Calculated properties

Ba2HgP2 in Ibam
functional: DFT-r2SCAN
formation energy from the elements: -0.93 eV atom⁻¹

AuNaTe in P21/m
functional: r2SCAN+rVV10
formation energy from the elements: -0.55 eV atom⁻¹

F6HN in R3m
functional: the Bethe-Salpeter equation (on r2SCAN's bands)
lowest singlet exciton binding energy from the Bethe–Salpeter equation: 2.252 eV
energy separation from S_1 to the first bright excitonic state: 0.000 meV
first bright exciton's total oscillator strength: 0.65 per nm³

BeF4In2 in Pnma
functional: DFT-r2SCAN
energy relative to the most stable decomposition products: 21 meV atom⁻¹

matlockite (PbClF) in P4/nmm
functional: DFT-r2SCAN
total magnetic moment per atom: 0.00 μB/atom

YPaO4 in I41/amd
functional: r2SCAN, of the electrons alone, at long wavelengths
optical refractive index: 2.240
double refraction: 0.049

RbTe in P-62m
functional: DFT-HSE06
calculated VBM–CBM gap: 1.24 eV

Te2I in Pbam
functional: r2SCAN+D4
principal component of the electric field gradient at the iodine nucleus: -34.83 10²¹ V/m²
η_Q(I): 0.40
highest ¹²⁷I NQR frequency: 168.9 MHz

Ag5HgInPd in P4/mmm
functional: DFT-PBEsol
average linear CTE at 300 K from full quasi-harmonic PBEsol calculations: 21.8 ppm/°C
fraction of the positive thermal expansion canceled by negative-Grüneisen modes at 300 K (PBEsol): 0.0 %

Li2ZnGeSe4 in Pc
functional: r2SCAN+rVV10
density: 4.21 g/cm³
energy relative to the most stable decomposition products: -19 meV atom⁻¹
atomisation energy per atom: 3.37 eV atom⁻¹
measured: density = 4.193 g/cm³ (monoclinic, calculated from X-ray cell)

AlBr2GeI4 in I-42m
functional: r2SCAN+rVV10
principal component of the electric field gradient at the iodine nucleus: 91.96 10²¹ V/m²
η_Q(I): 0.04
highest ¹²⁷I NQR frequency: 458.8 MHz

Na3O(NO2) in Amm2
functional: DFT-r2SCAN
total magnetic moment per atom: 0.00 μB/atom

Nb4BCS2 in P-3m1
functional: r2SCAN, from the Fermi surface
direction-averaged plasma frequency: 4.70 eV

Al9Co3Y2 in Cmcm
functional: r2SCAN, Reuss's bound at 300 K
r2SCAN-calculated K_Reuss at 300 K: 113.9 GPa

CuPt7Sc4Zr4 in P-43m
functional: DFT-r2SCAN
formation energy from the elements: -1.04 eV atom⁻¹

ClNaO2 in C2/c
functional: r2SCAN+rVV10
total magnetic moment per atom: 0.00 μB/atom

PtBi2 in P31m
functional: r2SCAN+rVV10
formation energy from the elements: -0.22 eV atom⁻¹

NaCl-type CuI
functional: DFT-r2SCAN
density: 6.78 g/cm³
energy relative to the most stable decomposition products: 249 meV atom⁻¹
atomisation energy per atom: 2.54 eV atom⁻¹
measured: CuI (F-43m): cohesive energy = 123 kcal/mol; CuI (marshite, F-43m): density = 5.6 g/cm³ (given as specific gravity)

Sr3Al2O5Te in P213
functional: r2SCAN with independent particles and HSE06's gap, at 589 nm
refractive-index anisotropy Δn at 589 nm (when below the direct energy gap): 0.000
sub-direct-gap refractive index n(589 nm): 1.93

Ag2Ti2P2S11 in Pnma
functional: DFT-HSE06
calculated minimum vertical gap between the valence and conduction bands: 1.62 eV

CaSrTl6 in P4/mmm
functional: PBEsol, at 300 K with vibrations
atomic volume at 300 K with phonon contributions (PBEsol): 28.78 Å³ per atom

BrF4Rb in I4/mcm
functional: DFT-r2SCAN
total magnetic moment per atom: 0.00 μB/atom

LaPd2P2 in I4/mmm
functional: DFT-r2SCAN
ρ(300 K): 28.9 μΩ cm

HS2Y2 in P63/mmc
functional: r2SCAN+rVV10, for the best-conducting or the mean polarisation
energy of the lowest-lying plasmon mode for the most conducting or the mean polarization: 18.21 eV